DFT results

* Fe3Ni12Rh (P4/mmm, No. 123): r2SCAN meta-GGA 3d-projected electron count per Fe site in the occupied bands 6.6, centre of gravity of the occupied Fe 3d states with respect to the Fermi energy -3.78 eV, 3d-projected electron count per Ni site in the occupied bands 8.8, centre of gravity of the occupied Ni 3d states with respect to the Fermi energy -2.48 eV, 4d-projected electron count per Rh site in the occupied bands 8.4, centre of gravity of the occupied Rh 4d states with respect to the Fermi energy -3.20 eV
* Rh5InGa4 (P4/mmm): r2SCAN meta-GGA 4d-projected electron count per Rh site in the occupied bands 8.4, centre of gravity of the occupied Rh 4d states with respect to the Fermi energy -2.94 eV, 5s-projected electron count per In site in the occupied bands 0.9, centre of gravity of the occupied In 5s states with respect to the Fermi energy -7.07 eV, 5p-projected electron count per In site in the occupied bands 2.0, centre of gravity of the occupied In 5p states with respect to the Fermi energy -4.26 eV
* ScMgIn2 (Cmcm, No. 63): r2SCAN meta-GGA 3d-projected electron count per Sc site in the occupied bands 2.0, centre of gravity of the occupied Sc 3d states with respect to the Fermi energy -1.58 eV, 5s-projected electron count per In site in the occupied bands 1.3, centre of gravity of the occupied In 5s states with respect to the Fermi energy -5.83 eV, 5p-projected electron count per In site in the occupied bands 2.6, centre of gravity of the occupied In 5p states with respect to the Fermi energy -2.89 eV
* Zr2CrNi9 (P4/mmm, No. 123): r2SCAN meta-GGA 4d-projected electron count per Zr site in the occupied bands 3.3, centre of gravity of the occupied Zr 4d states with respect to the Fermi energy -3.30 eV, 3d-projected electron count per Cr site in the occupied bands 5.0, centre of gravity of the occupied Cr 3d states with respect to the Fermi energy -2.32 eV, 3d-projected electron count per Ni site in the occupied bands 8.9, centre of gravity of the occupied Ni 3d states with respect to the Fermi energy -2.12 eV
* Sr3CaPd (Cm, No. 8): r2SCAN meta-GGA 4d-projected electron count per Pd site in the occupied bands 9.7, centre of gravity of the occupied Pd 4d states with respect to the Fermi energy -2.86 eV
* La3CuIn3Ge2 (P-62m, No. 189): r2SCAN meta-GGA 4p-projected electron count per Ge site in the occupied bands 2.8, centre of gravity of the occupied Ge 4p states with respect to the Fermi energy -2.20 eV
* Mg3Ge2O5(OH)4 (P31m, No. 157): r2SCAN+rVV10 4s-projected electron count per Ge site in the occupied bands 0.5, centre of gravity of the occupied Ge 4s states with respect to the top of the valence band -7.85 eV, 4p-projected electron count per Ge site in the occupied bands 1.0, centre of gravity of the occupied Ge 4p states with respect to the top of the valence band -4.65 eV, 2p-projected electron count per O site in the occupied bands 5.2, centre of gravity of the occupied O 2p states with respect to the top of the valence band -2.53 eV
* Ta2PdTe5 (Cmcm): r2SCAN+rVV10 5p-projected electron count per Te site in the occupied bands 4.2, centre of gravity of the occupied Te 5p states with respect to the Fermi energy -3.22 eV
* FeRhIrPd (P4mm): r2SCAN meta-GGA 4d-projected electron count per Pd site in the occupied bands 9.3, centre of gravity of the occupied Pd 4d states with respect to the Fermi energy -3.22 eV
* TiNiCuIn (F-43m, No. 216): r2SCAN meta-GGA 3d-projected electron count per Ti site in the occupied bands 3.0, centre of gravity of the occupied Ti 3d states with respect to the Fermi energy -1.92 eV, 3d-projected electron count per Ni site in the occupied bands 8.9, centre of gravity of the occupied Ni 3d states with respect to the Fermi energy -1.93 eV, 3d-projected electron count per Cu site in the occupied bands 9.7, centre of gravity of the occupied Cu 3d states with respect to the Fermi energy -3.51 eV
* CrNi5As (P4/mmm): r2SCAN meta-GGA 4p-projected electron count per As site in the occupied bands 3.8, centre of gravity of the occupied As 4p states with respect to the Fermi energy -5.34 eV
* Yb2Ru3Ga10 (P4/mbm, No. 127): r2SCAN meta-GGA 5d-projected electron count per Yb site in the occupied bands 2.3, centre of gravity of the occupied Yb 5d states with respect to the Fermi energy -3.30 eV, 4f-projected electron count per Yb site in the occupied bands 13.6, centre of gravity of the occupied Yb 4f states with respect to the Fermi energy -0.65 eV, 4d-projected electron count per Ru site in the occupied bands 7.4, centre of gravity of the occupied Ru 4d states with respect to the Fermi energy -2.13 eV
* La2NiSnO6 (P21/c): r2SCAN+U 5d-projected electron count per La site in the occupied bands 1.1, centre of gravity of the occupied La 5d states with respect to the top of the valence band -2.78 eV, 4f-projected electron count per La site in the occupied bands 0.2, centre of gravity of the occupied La 4f states with respect to the top of the valence band -1.92 eV, 3d-projected electron count per Ni site in the occupied bands 8.2, centre of gravity of the occupied Ni 3d states with respect to the top of the valence band -2.57 eV
* Li6Tl3In (P21/m): r2SCAN meta-GGA 6s-projected electron count per Tl site in the occupied bands 1.5, centre of gravity of the occupied Tl 6s states with respect to the Fermi energy -6.51 eV, 6p-projected electron count per Tl site in the occupied bands 2.4, centre of gravity of the occupied Tl 6p states with respect to the Fermi energy -1.93 eV, 5s-projected electron count per In site in the occupied bands 1.4, centre of gravity of the occupied In 5s states with respect to the Fermi energy -5.28 eV
* GeSb (C2/m): r2SCAN+rVV10 4s-projected electron count per Ge site in the occupied bands 1.4, centre of gravity of the occupied Ge 4s states with respect to the top of the valence band -9.28 eV, 4p-projected electron count per Ge site in the occupied bands 2.7, centre of gravity of the occupied Ge 4p states with respect to the top of the valence band -4.00 eV, 5s-projected electron count per Sb site in the occupied bands 1.7, centre of gravity of the occupied Sb 5s states with respect to the top of the valence band -9.34 eV
* Cs2BaCd2S4 (C2/m, No. 12): r2SCAN+rVV10 5p-projected electron count per Cs site in the occupied bands 6.0, centre of gravity of the occupied Cs 5p states with respect to the top of the valence band -7.90 eV, 5p-projected electron count per Ba site in the occupied bands 6.0, centre of gravity of the occupied Ba 5p states with respect to the top of the valence band -11.72 eV, 4d-projected electron count per Cd site in the occupied bands 10, centre of gravity of the occupied Cd 4d states with respect to the top of the valence band -7.77 eV
* K2Pd2UTe4 (C2/m, No. 12): r2SCAN+rVV10 3p-projected electron count per K site in the occupied bands 6.0, centre of gravity of the occupied K 3p states with respect to the Fermi energy -14.50 eV, 4d-projected electron count per Pd site in the occupied bands 9.4, centre of gravity of the occupied Pd 4d states with respect to the Fermi energy -2.57 eV, 6d-projected electron count per U site in the occupied bands 2.7, 5f-projected electron count per U site in the occupied bands 3.0
* Ba2BeAs2 (Ibam, No. 72): r2SCAN+rVV10 5p-projected electron count per Ba site in the occupied bands 6.0, centre of gravity of the occupied Ba 5p states with respect to the top of the valence band -13.43 eV, 4s-projected electron count per As site in the occupied bands 1.6, centre of gravity of the occupied As 4s states with respect to the top of the valence band -9.76 eV, 4p-projected electron count per As site in the occupied bands 4.5, centre of gravity of the occupied As 4p states with respect to the top of the valence band -1.76 eV
* Ti2TaGe6 (C222, No. 21): r2SCAN meta-GGA 3d-projected electron count per Ti site in the occupied bands 3.0, centre of gravity of the occupied Ti 3d states with respect to the Fermi energy -1.69 eV, 5d-projected electron count per Ta site in the occupied bands 4.2, centre of gravity of the occupied Ta 5d states with respect to the Fermi energy -2.53 eV, 4s-projected electron count per Ge site in the occupied bands 1.4, centre of gravity of the occupied Ge 4s states with respect to the Fermi energy -8.50 eV
* LaNiIrO6 (P312, No. 149): r2SCAN+U 5d-projected electron count per La site in the occupied bands 1.0, centre of gravity of the occupied La 5d states with respect to the top of the valence band -3.50 eV, 4f-projected electron count per La site in the occupied bands 0.2, centre of gravity of the occupied La 4f states with respect to the top of the valence band -2.28 eV, 3d-projected electron count per Ni site in the occupied bands 8.0, centre of gravity of the occupied Ni 3d states with respect to the top of the valence band -3.41 eV
* Y2Cr3O12 (Fddd): r2SCAN meta-GGA 4d-projected electron count per Y site in the occupied bands 1.1, centre of gravity of the occupied Y 4d states with respect to the top of the valence band -2.95 eV, 3d-projected electron count per Cr site in the occupied bands 3.9, centre of gravity of the occupied Cr 3d states with respect to the top of the valence band -3.80 eV, 2p-projected electron count per O site in the occupied bands 4.7, centre of gravity of the occupied O 2p states with respect to the top of the valence band -2.22 eV
* Ga3O3N (Pm, No. 6): r2SCAN meta-GGA 4s-projected electron count per Ga site in the occupied bands 0.6, centre of gravity of the occupied Ga 4s states with respect to the top of the valence band -7.04 eV, 4p-projected electron count per Ga site in the occupied bands 0.8, centre of gravity of the occupied Ga 4p states with respect to the top of the valence band -4.30 eV, 2p-projected electron count per O site in the occupied bands 4.9, centre of gravity of the occupied O 2p states with respect to the top of the valence band -4.06 eV
* La6Ru3Au (P2_1/m, No. 11): r2SCAN meta-GGA 5d-projected electron count per Au site in the occupied bands 9.6, centre of gravity of the occupied Au 5d states with respect to the Fermi energy -4.91 eV
* Sc2Pt3Si5 (Ibam, No. 72): r2SCAN meta-GGA 3d-projected electron count per Sc site in the occupied bands 1.9, centre of gravity of the occupied Sc 3d states with respect to the Fermi energy -2.52 eV, 5d-projected electron count per Pt site in the occupied bands 8.9, centre of gravity of the occupied Pt 5d states with respect to the Fermi energy -5.31 eV, 3p-projected electron count per Si site in the occupied bands 2.9, centre of gravity of the occupied Si 3p states with respect to the Fermi energy -4.86 eV